{"compound": "Al(C2H5)3(ads) on (Al,Ir)-terminated IrAl(110) with PF3(ads) already present at 2.9 nm⁻²", "system": "cell cross-section 1.02 nm^2", "method": "rev-vdW-DF2", "remark": "a bond is so stretched that an adsorbate may be little more than its pieces; an adsorbed state may be short-lived; it may split as it lands", "minimum adsorbate–surface Al–Ir distance [Å]": 2.61, "shortest bond between an Al atom of the adsorbate and an Al atom of the surface [Å]": 2.84, "minimum adsorbate–surface C–Ir distance [Å]": 2.24, "internal Al-H bond length of the adsorbate [Å]": 1.99, "maximum C-C bond length within the adsorbate [Å]": 1.54, "r_max(Al–C), adsorbate-internal bonds [Å]": 2.05}